First-principles data

DFT (PBE) run on CoCu2Mn4NiSb4 [I-42m] (remark: doubtful: it includes the strain energy of another functional's geometry) finished: mixing energy relative to Mn2CoCuSb2 and Mn2NiCuSb2 in the P-4m2 structure = -5.396 meV atom⁻¹